Simulation summary

InGa3O6 (P21/c) | DFT-r2SCAN | formation energy: -2.01 eV atom⁻¹
α-PbO2-type GeO2 | DFT-r2SCAN | G: 148 GPa | Young's modulus E: 375 GPa; vs measured: GeO2 (amorphous, vitreous): shear modulus = 18.1 GPa (298 K), Young's modulus = 43.3 GPa (298 K)
tetragonal CoGaGe2 (I4/mmm) | DFT-r2SCAN | density: 6.83 g/cc | energy above the lowest-energy combination of other phases: 258 meV atom⁻¹ | E_coh: 3.68 eV atom⁻¹ | density of states at the Fermi level: 0.33 per eV per atom
CoSbF6 (P-1) | r2SCAN+U+rVV10 | formation energy: -2.40 eV atom⁻¹
orthorhombic Sr4SiSe2 (Amm2) | DFT-r2SCAN | average volume per atom: 32.6 Å³ per atom
hexagonal Ca2Mn3Ni3Al2B2 (P6mm) | DFT-r2SCAN | density: 4.85 g/cc | E_coh: 4.26 eV atom⁻¹ | density of states at the Fermi level: 0.407 per eV per atom
CuNiO2 (C2/m) | r2SCAN+U | density: 6.85 g/cc | energy above the lowest-energy combination of other phases: 99 meV atom⁻¹ | density of states at the Fermi level: 0.10 per eV per atom
BaCo2O4 (Cmc21) | DFT-r2SCAN | magnetization M: 0.00 Bohr magnetons per atom